{"formula": "rhombohedral RuCo2Ni2", "sg": "No. 166", "xc": "DFT-r2SCAN", "remark": "doubtful: it includes the strain energy of another functional's geometry", "E_form [eV atom⁻¹]": 0.12}